At the DFT-LDA level, Ga4HfSc3Ta4 in I4mm, #107 (-4.5% uniaxial strain along [100]) shows a mean density of states in a window of roughly ±0.4 eV centred on EF of 0.787 states/eV per atom.
According to DFT-LDA, CoCu10Pt in C2/m, #12 has a mean density of states in a window of roughly ±0.4 eV centred on EF of 0.603 states/eV per atom, a spin polarisation in the vicinity of the Fermi level of -42.42 % and a largest on-site spin moment of 1.177 μ_B.